Calculations on the (100) surface of Ti2Co (space group I4/mcm) (11.6 Å film) with DFT-r2SCAN yield a density of states within about 0.2 eV of the Fermi level of 1.192 states/eV per atom.
Calculations on Hf_Zr in Zr2WGe2 (space group P4/mbm, tetragonal) (1 in 12) with PET-OMAD-S (machine-learned potential) yield a substitution energy of 0.19 eV.